Simulation summary

Formula, Symmetry, System, Functional, Remark, Result
wurtzite AlN, P63mc, "Ca on Al's site next to Ti on Al's site, charge 0, atom: Ti with 4 N at 1.85 to 1.96 Å, part of the defect", r2SCAN, -, Bader charge of Ti (ground state) 1.97 e
dissociation of adsorbed CO into C and O adatoms on Rh(211) with 5.6 preadsorbed C atoms per nm², -, 1.07 nm² cell, harmonic transition-state theory on RPBE//rev-vdW-DF2, the surface itself rearranges; the layer has a lower arrangement that the search missed; the layer rearranges into a lower form than its reference, "log10 of the forward rate constant in s⁻¹ (200 °C) -19.8; log10 of the forward rate constant in s⁻¹ (300 °C) -14.3; log10 of the forward rate constant in s⁻¹ (400 °C) -10.4; log10 of the backward rate constant in s⁻¹ (300 °C, per site at unit coverages) 1.4"